Calculated properties

compound, symmetry, theory, result
Ta4SnC2As, P-6m2, r²SCAN, elastic constant (C11) 308 GPa; elastic constant (C12) 118 GPa; elastic constant (C13) 168 GPa; elastic constant (C33) 323 GPa; elastic constant (C44) 131 GPa
Mo3Pt2N, P4132, r²SCAN, states at the Fermi level per eV per atom of its element (Mo 4d) 0.28; states at the Fermi level per eV per atom of its element (Pt 5d) 0.16; states at the Fermi level per eV per atom of its element (N 2p) 0.058
ZnScInS3, Cmcm, r²SCAN, field gradient Vzz (Zn) -3.93 ×10²¹ V/m²; field gradient's asymmetry (Zn) 0.17; quadrupole coupling size (Zn) 11.6 MHz; highest NQR line (Zn) 3.46 MHz; field gradient Vzz (Sc) 2.39 ×10²¹ V/m²; field gradient's asymmetry (Sc) 0.13
TiPd3Zn2, P4/mmm, r²SCAN, log moment slope with log volume 0.69; hydrostatic bulk modulus 163 GPa
Sc12Co5Te, Immm, r²SCAN, "electrons per atom (filled shells, Te 5p) 4.6; band centre from the Fermi level (filled shells, Te 5p) -4.78 eV"
Zr3CS3, P21/m, r²SCAN, elastic constant (C11) 168 GPa; elastic constant (C12) 60.0 GPa; elastic constant (C13) 30.0 GPa; elastic constant (C22) 230 GPa; elastic constant (C23) 29.7 GPa; elastic constant (C33) 201 GPa
Ba2Sr2Ga3, C2/m, r²SCAN, formation energy -0.34 eV/atom
PbTe, P63/mmc, r2SCAN+rVV10, mean Bader charge (Pb) 0.76 e; mean Bader charge (Te) -0.76 e
La5NiAg2, Pbam, r²SCAN, volume 30.3 Å³/atom
C10H10Br2HgN6O2, P-1, r2SCAN+rVV10, distance to the next valence band 0.42 eV
Na4Tb3YSe8, R-3m, r2SCAN+rVV10, electron density of states mass 1.3 m_e; effective density of conduction states at 300 K 3.6e+19 per cm³; distance to the next conduction band 0.00 eV; hole mass 0.79 m_e; hole density of states mass 1.5 m_e; effective density of valence states at 300 K 4.6e+19 per cm³
In2Zr3Te6, C2/m, r2SCAN+rVV10, permittivity at 633 nm (ε1) 5.8; permittivity at 633 nm (ε2) 10